Computed values

2×1-reconstructed Si(001), otherwise H-terminated, reaction AsH2C(CH3)3(g) → AsHC(CH3)3* + H* (dissociative adsorption) at the two atoms of one dimer (bare Ge and bare Ge), 2.36 nm² cell by RPBE//r²SCAN+rVV10 (remark: r2SCAN+rVV10 missed its lab check on barriers) -> ΔE‡ (from the adsorbed state) 0.59 eV, TS energy vs. separated reactants 0.30 eV, reverse reaction barrier 1.24 eV
clean Co(0001), reaction SiMe2(NMe2)2 → C6H17N2Si* + H* (by C-H scission; SiMe2(NMe2)2 = bis(dimethylamino)dimethylsilane), 0.84 nm² cell by r²SCAN+rVV10 (remark: this method missed its lab check on barriers; crowded by its periodic images) -> barrier height measured from the adsorbed state 0.67 eV, apparent activation energy relative to the separated reactants -0.75 eV
O-precovered Ru(0001) (θ = 0.25 ML, hcp hollows, 2×2 structure), reaction H2 → H* + H* (on the surface's metal atoms), 1.01 nm² cell by r²SCAN+rVV10 (remark: this method missed its lab check on barriers) -> barrier height measured from the adsorbed state 0.09 eV, apparent activation energy relative to the separated reactants -0.61 eV
amorphous Si3N4 with 4.3×10¹⁴ cm⁻² NH2 and 4.3×10¹⁴ cm⁻² NH, reaction N-H* + MoO2Br2 → N-MoOBr2(OH)*, 1.16 nm² cell by optB88-vdW//r²SCAN+rVV10 (remark: r2SCAN+rVV10 missed its lab check on barriers; a lower path may exist; its edge-sharing tetrahedra may be unusually reactive; one patch of a glass that a learned potential made; the slab has a lower form) -> barrier height measured from the adsorbed state 0.92 eV, apparent activation energy relative to the separated reactants -0.61 eV
H-covered Si(001)-2×1, strained by +1.5% in its plane, reaction H* + H* → H2(g) (recombinative desorption) with one atom from each of two neighbouring top atoms that aren't dimerised (SiH-H and SiH-H), 2.44 nm² cell by HSE06-D3(BJ)//r²SCAN+rVV10 (remark: r2SCAN+rVV10 missed its lab check on barriers; a lower path may exist) -> activation barrier 2.69 eV, ΔE‡_rev (adsorbed products) 2.47 eV
methylated a-SiO2 (SiOCH model) with 2.8 Si-CH3 and 1.4 OH per nm², reaction O-[C3H9Si]* + Ir(acac)3 → O-Ir(acac)2* + [C3H9Si]acac (Ir(acac)3 = tris(acetylacetonato)iridium) at a full inhibitor layer of (dimethylamino)trimethylsilane (bound by SiMe3(NMe2) + H* → SiC3H9* + C2H7N; 0.7 per nm²), 1.45 nm² cell by optB88-vdW//r²SCAN+rVV10 (remark: not checked against measurements; crowded by its periodic images; from a constrained structure, not a true saddle; one patch of a glass that a learned potential made; the slab may have a lower form) -> barrier height measured from the adsorbed state 4.24 eV
wurtzite CoO(0001) with 5.7 bridging OH per nm² (a model of native cobalt oxide), reaction MoO2Cl2 → MoO2Cl* + Cl*, 1.40 nm² cell by rev-vdW-DF2//r²SCAN+rVV10 (remark: r2SCAN+rVV10 missed its lab check on barriers; includes a rearrangement of the surface; other bonds change too; this method nearly closes the oxide's gap) -> barrier height measured from the adsorbed state 0.57 eV
organosilica glass (SiCOH) with equimolar CH3 and Si (model composition Si22C22O33H66), reaction Si-O + HCl → Si-Cl + H-O of one molecule with one Si-O bond, at the bond with the lowest transition state found by r²SCAN+rVV10 (remark: barely checked against measurements; the glass is a bond-switching model; probably about 0.2 eV too low, to judge by coupled cluster on molecules) -> Ea (from the molecule's lowest state next to the bond) 1.30 eV
amorphous Al2O3 with 7.2 OH per nm², reaction C8H17S* + H* → OctSH at a full inhibitor layer of 1-octanethiol (bound by OctSH + OH* → C8H17S* + H2O; 4.5 per nm²), 1.11 nm² cell by rev-vdW-DF2//r²SCAN+rVV10 (remark: r2SCAN+rVV10 missed its lab check on layers' densities and losses; one patch of a glass that a learned potential made; the saddle may be that of another motion; the slab has a lower form) -> activation energy 1.18 eV
non-crystalline HfO2 with 6.7 surface OH groups per square nanometer, reaction O-H* + Hf(NEtMe)4 → O-Hf(NEtMe)3* + HNEtMe (Hf(NEtMe)4 = tetrakis(ethylmethylamido)hafnium) at a full inhibitor layer of aniline (bound by aniline + OH* → C6H6N* + H2O; 4.2 per nm²), 1.19 nm² cell by ωB97M-V//r²SCAN+rVV10 (remark: not checked against measurements; a surface atom is drawn up, over an unknown barrier; an unconfirmed saddle; crowded by its periodic images; one patch of a glass that a learned potential made) -> barrier height measured from the adsorbed state 2.13 eV
non-crystalline Ta2O5 with 4.7 surface OH groups per square nanometer, reaction AcOH* → AcOH at a full inhibitor layer of acetic acid (bound by AcOH + OH* → C2H3O2* + H2O; 3.9 per nm²), 1.27 nm² cell by ωB97M-V//r²SCAN+rVV10 (remark: r2SCAN+rVV10 missed its lab check on layers' densities and losses; an unconfirmed saddle; one patch of a glass that a learned potential made; the saddle may be that of another motion; the slab has a lower form) -> activation energy 1.01 eV
Hf2Si2O5N2 (amorphous), reaction Si-O + HF → Si-F + H-O of one molecule with one Si-O bond, at one 1.59 Å bond picked as typical, with the attacked Si bonded to 2 O and 2 N, and the leaving O to 1 Si and 1 Hf at an angle of 171° to the bond by rev-vdW-DF2 on r²SCAN+rVV10 geometries (remark: barely checked against measurements; a learned potential made the glass; other bonds change too; probably about 0.2 eV too low, to judge by coupled cluster on molecules; the search is unsure in glasses with a metal; includes the molecule's move from another atom, where it may react more easily; the attacked bond doesn't fully break) -> Ea (from the molecule's lowest state next to the bond) 1.42 eV